r²SCAN predicts that the Y<sub>2</sub>AsS (10-14) surface (R-3m, no. 166) has a specific surface energy of 0.7 J m-2. r²SCAN predicts that Ni4Sb3Te5 (R3) has a calculated density of 8.00 g/cm3, an energy relative to the most stable decomposition products of 64 meV/atom, an E<sub>coh</sub> per atom of 3.30 eV atom⁻¹ and a total DOS at the Fermi energy of 0.52 per eV per atom. r2SCAN+rVV10 predicts that BiInTe (P-3m1, no. 164) has a shear modulus of 13 GPa and a modulus of elasticity in tension of 33 GPa. r²SCAN gives the Zr<sub>4</sub>N (102) surface (P2/m, no. 10) (remark: perhaps lowered by a distortion) a specific surface energy of 1.9 J m-2. TASK gives Ga4SnSb2Se (I-42m) a theoretical TASK band gap indirectness (E<sub>dir</sub> − E<sub>g</sub>) of 0.00 eV. HSE06 with spin-orbit coupling where it matters predicts that SnN2 (Pa-3) has an electron effective mass m* of 0.69 mₑ. HSE06, on the structure from r2SCAN+U, of the electrons alone, at long wavelengths gives MnZrO3 (R3c) an index of refraction of 2.082 and an optical birefringence of 0.046. r2SCANh gives Ti<sub>3</sub>Sn<sub>7</sub>O<sub>20</sub> (Cmmm, no. 65) a cell volume per atom of 11 Å^3/atom. r²SCAN gives the ZrGeTe<sub>3</sub> (001) surface (Pnma, no. 62) an ionization energy of 4.7 eV. r2SCAN+rVV10 predicts that Mg<sub>2</sub>Cd<sub>2</sub>Te<sub>3</sub>Se (C2, no. 5) has a cell volume per atom of 32 Å^3/atom. Boltzmann equation in r2SCAN predicts that SrTe<sub>2</sub> (I4/mcm, no. 140) has a wave-like tunneling fraction of the lattice thermal conductivity at room temperature from the Boltzmann transport equation with r2SCAN of 5.67 %, a lattice thermal conductivity anisotropy κ<sub>max</sub>/κ<sub>min</sub> at room temperature (r2SCAN) of 1.19, a lowest directional κ<sub>L</sub> at room temperature (r2SCAN) of 1.49 W/m-K, a r2SCAN average phonon linewidth-to-frequency ratio at room temperature of 2.5 % and a directionally averaged lattice thermal conductivity κ<sub>L</sub> at room temperature from the r2SCAN phonon BTE of 1.69 W/m-K. HSE predicts that CsLuCdTe3 (Cmcm) has a theoretical lowest direct bandgap of 2.30 eV.